PBE0-D3(BJ)//ωB97X-D3(BJ) run on gaseous SiH2Me2, name: dimethylsilane (remark: not checked against measurements) finished: vertical ionization energy = 10.91 eV, adiabatic ionization energy = 9.87 eV
CCSD(T)//ωB97X-D3(BJ) run on gaseous NBr3, name: nitrogen tribromide finished: vertical ionization energy = 9.75 eV